First-principles data

formula & symmetry & system & method & defect formation energy at mid-gap under the most favorable growth conditions [eV] \\
\hline
monoclinic Mg$_{2}$HgZn$_{2}$S$_{5}$ & C2, #5 & substitutional P on the S site & the study of a defect (r2SCAN+rVV10, against HSE06's band edges, with one trapped carrier's self-interaction removed) & 2.00 \\
monoclinic Ca$_{3}$PbS$_{4}$ & P2$_{1}$/m, #11 & substitutional P on the S site & the study of a defect (r2SCAN, against HSE06's band edges, with one trapped carrier's self-interaction removed) & 0.66 \\
rhombohedral PbNdMgTaO$_{6}$ & R3, #146 & substitutional N on the O site & the study of a defect (r2SCAN, against HSE06's band edges, with one trapped carrier's self-interaction removed) & 2.38 \\
tetragonal Be$_{2}$Si$_{2}$BAs$_{5}$ & I-42d, #122 & H interstitial & the study of a defect (r2SCAN+rVV10, against HSE06's band edges) & 1.66 \\